Calculated properties

Crystal, Symmetry, Method, Remark, Result
CsRbCuAs, "Ama2, No. 40", HSE06, -, calculated least direct gap 1.79 eV; calculated band gap with spin-orbit coupling 1.78 eV
TlAg2AsO4, "I-42m, No. 121", HSE06, -, calculated least direct gap 3.23 eV; calculated band gap with spin-orbit coupling 2.94 eV; calculated least direct gap with spin-orbit coupling 3.13 eV
Li5MnBr8, Cmmm, HSE06, -, calculated least direct gap 1.22 eV
Rb4H2BrCl, "P2/m, No. 10", HSE06, -, calculated least direct gap 4.48 eV; calculated band gap with spin-orbit coupling 4.40 eV
SrCuCo2F8, "Cmmm, No. 65", HSE06, -, calculated least direct gap 3.42 eV
Cs2LiTlF6, "Fm-3m, No. 225", HSE06, -, calculated least direct gap 5.45 eV; calculated band gap with spin-orbit coupling 5.43 eV; calculated least direct gap with spin-orbit coupling 5.43 eV
CaAl2O(BO3)2, "R32, No. 155", HSE06, -, calculated least direct gap 6.52 eV; calculated band gap with spin-orbit coupling 6.50 eV
Fr2SeI4, "I4/mmm, No. 139", HSE06, -, calculated least direct gap 2.48 eV; calculated band gap with spin-orbit coupling 2.31 eV; calculated least direct gap with spin-orbit coupling 2.39 eV
weberite-type Ag2CoGaF7, -, HSE06, -, calculated least direct gap 2.90 eV
NaCuF2, R-3m, HSE06, -, calculated least direct gap 4.96 eV; calculated band gap with spin-orbit coupling 3.58 eV
Pb(PF6)Br, "P1, No. 1", HSE06, -, calculated least direct gap 4.78 eV; calculated band gap with spin-orbit coupling 3.62 eV; calculated least direct gap with spin-orbit coupling 3.95 eV
Rb(HF)(H2PO4), Pna21, HSE06, -, calculated least direct gap 7.75 eV; calculated band gap with spin-orbit coupling 7.61 eV
Li2CeAlH8, P-1, HSE06, -, calculated least direct gap 2.72 eV
C3H3Br2Cu2N3, P63mc, HSE06, -, calculated least direct gap 2.00 eV; calculated band gap with spin-orbit coupling 1.95 eV
Li3PmSm2Te6, "C2/m, No. 12", HSE06, 4f levels left out, calculated least direct gap 2.07 eV; calculated band gap with spin-orbit coupling 1.11 eV; calculated least direct gap with spin-orbit coupling 1.99 eV
Ba2SI2, "R-3m, No. 166", HSE06, -, calculated least direct gap 3.90 eV; calculated band gap with spin-orbit coupling 3.40 eV; calculated least direct gap with spin-orbit coupling 3.66 eV